DFT results

gas-phase dissociation TaCl4(OAc)⁺ → TaCl4 + OAc⁺ (rearranged); ωB97M-V//ωB97X-D3(BJ) (remark: not checked against measurements); 0 K dissociation energy 1.93 eV
electron-attachment-induced CO loss from gas-phase FeF2(CO)4 giving FeF2(CO)3⁻; B2GP-PLYP-D3(BJ)//ωB97X-D3(BJ) (remark: not checked against measurements; a ground state's spin is unsure; spin-contaminated); thermodynamic threshold energy at 0 K -2.09 eV
amorphous In-Ga-Zn-O (In:Ga:Zn = 10:1:1), In atom (bonded to 5 O at 2.03 to 2.24 Å), quenched structure 2, no defects; HSE06 on r²SCAN geometries (remark: such values missed their lab check, which had only other elements; a learned potential made the glass); nuclear quadrupole interaction constant C_Q(¹¹⁵In) -266 MHz
two-atom system of uncharged Sc and La in free space, lowest-energy spin-unrestricted solution found; scalar-relativistic r²SCAN; ⟨S²⟩(R = 2.2 Å) 0.00; ⟨S²⟩(R = 2.4 Å) 6.19
B3 aluminum arsenide, As_{Al} center, global-minimum configuration found for each charge state; HSE (remark: not checked against measurements); formation energy change ΔE_form at the VBM for defect charge +2 and a -1.5% hydrostatic change in cell volume 18 meV; formation energy change ΔE_form at the VBM for defect charge +2 and a +1.5% hydrostatic change in cell volume -16 meV; change in defect formation energy at -2% biaxial strain in the (001) plane for charge state +2, with the Fermi level at the VBM 170 meV; change in defect formation energy at +2% biaxial strain in the (001) plane for charge state +2, with the Fermi level at the VBM 225 meV; ΔE_f (q = +2, E_F = E_VBM) at -1% strain under uniaxial stress along [110] 129 meV; ΔE_f (q = +2, E_F = E_VBM) at +1% strain under uniaxial stress along [110] 56 meV
α-cristobalite SiO2(101) with 4.9 single silanols per nm², etch step (*CH2)(*O)2SiF + HF(g) + NH3(g) → (*CH2)(*O)SiF2 + *OH + NH3(g) (HF breaking the Si-O back bond, with NH3 as the proton's relay; CH2 in place of one of the site's O neighbours), 1.63 nm² cell; r²SCAN+rVV10 (remark: this method missed its lab check on barriers; a lower adsorbed state, with the proton already passed, may exist); activation energy from the adsorbed state 1.01 eV
gaseous CdH, name: cadmium monohydride; binary-encounter-Bethe (BEB) theory on Hartree-Fock orbitals with an ωB97M-V threshold (remark: not checked against measurements); ⟨σ_ion v⟩ for Maxwellian electrons at kT_e = 2 eV 5.9e-16 m³/s; ⟨σ_ion v⟩ for Maxwellian electrons at kT_e = 3 eV 3e-15 m³/s; ⟨σ_ion v⟩ for Maxwellian electrons at kT_e = 5 eV 1.3e-14 m³/s; ⟨σ_ion v⟩ for Maxwellian electrons at kT_e = 10 eV 4.8e-14 m³/s
bare Si(100), with buckled dimers (p(2×2)), surface Si atom (bonded to 3 Si, and to Cl of the adsorbate; 0.3 Å below the adsorbate-free surface's top heavy atom) beside reacted SiCl4 (split into Cl3Si (on Si) and Cl (on Si)), coverage 0.85 per nm²; r²SCAN+rVV10 (remark: other products may be lower); length of the shortest silicon–silicon bond 2.36 Å; longest Si–Si bond 2.41 Å; d(Si–Cl_ads) 2.08 Å
aluminum nitride (space group P63mc), recoiling Al atom, wurtzite, PKA bonded to 4 N, 192-atom supercell at 0 K, recoil direction [-0.51 0.89 -0.38 -1], 42° from the direction to a bonded neighbor, impact parameter 0.5 Å with the N atom 4.3 Å ahead, single trajectory at a PKA energy of 51.4 eV; r²SCAN molecular dynamics; instantaneous KE of the primary recoil (t = 3.52 fs) 46.62 eV; instantaneous KE of the primary recoil (t = 4.72 fs) 43.44 eV; instantaneous KE of the primary recoil (t = 7.21 fs) 37.80 eV; instantaneous KE of the primary recoil (t = 10.57 fs) 30.88 eV; instantaneous KE of the primary recoil (t = 15.88 fs) 23.87 eV; instantaneous KE of the primary recoil (t = 23.79 fs) 12.29 eV
gas-phase reaction GaCl2(NHiPr) → GaCl2 + NHiPr; a collision-limit estimate on PBE0-D3(BJ) (remark: not checked against measurements); log10 of an upper bound on the high-pressure rate constant in s⁻¹ at 200 °C -15.9; log10 of an upper bound on the high-pressure rate constant in s⁻¹ at 300 °C -9.6; log10 of an upper bound on the high-pressure rate constant in s⁻¹ at 400 °C -5.2
reaction Hf(OH)4(g) + e⁻ → Hf(OH)3⁺(g) + OH⁻(g) + e⁻; CCSD(T)//ωB97X-D3(BJ) (remark: not checked against measurements); thermodynamic threshold energy at 0 K 10.32 eV
HZO (space group Pc), C_{O}-V_{O} complex, polar orthorhombic phase, Hf and Zr in alternate (001) planes, charge -1, spin 1/2, on the O site with 1 Hf and 2 Zr at a mean 2.11 Å and the O site with 2 Hf and 2 Zr at a mean 2.19 Å, about C1 symmetry, nucleus: Zr with 6 O at 2.11 to 2.23 Å, with the most spin; HSE (remark: this charge is never the stable one; the isotropic part is numerically unsure by about 3 MHz; the isotropic part lacks core polarization); isotropic hyperfine parameter a for zirconium-91 -166 MHz
gaseous RuF2Cl2, name: dichlorodifluororuthenium; CCSD(T)//ωB97X-D3(BJ) (remark: not checked against measurements; a ground state's spin is unsure); first vertical ionization energy 10.34 eV; IE_ad 10.19 eV; VEA 3.27 eV; adiabatic electron affinity 4.67 eV
M-phase (P21/c) HfO2 (001) film with 12 layers of metal ions and vacuum on both sides, adsorbate-free; r²SCAN+rVV10 (remark: not checked against measurements); ⟨d_bond⟩ in cation layer 1 from the surface (both faces averaged) 2.055 Å; ⟨d_bond⟩ in cation layer 2 from the surface (both faces averaged) 2.116 Å; ⟨d_bond⟩ in cation layer 3 from the surface (both faces averaged) 2.122 Å; ⟨d_bond⟩ in cation layer 4 from the surface (both faces averaged) 2.124 Å; ⟨d_bond⟩ in cation layer 5 from the surface (both faces averaged) 2.124 Å; ⟨d_bond⟩ in cation layer 6 from the surface (both faces averaged) 2.124 Å
cubic diamond (carbon), Na_{C} center, charge state +1, 2 unpaired electrons, free-carrier scattering neglected, defect concentration 1 × 10²⁰ cm⁻³; r²SCAN + T-matrix and Boltzmann transport (remark: this method missed its lab check on dopants that give free carriers; leaves out scattering by the defect's spin or reorientation; rough, as its spin state depends on the k-points); average phonon-defect scattering rate at 4 THz 3.6 ns⁻¹; average phonon-defect scattering rate at 6 THz 770 ns⁻¹; average phonon-defect scattering rate at 8 THz 50 ns⁻¹; average phonon-defect scattering rate at 12 THz 61 ns⁻¹; average phonon-defect scattering rate at 16 THz 140 ns⁻¹; average phonon-defect scattering rate at 24 THz 130 ns⁻¹
gas-phase reaction NbCl5 + H2O → NbCl4(OH) + HCl; PBE0-D3(BJ) (remark: not checked against measurements); ΔrH(298 K) 3.1 kJ mol⁻¹; entropy change of the reaction at 298 K and 1 bar 10 J/(mol K)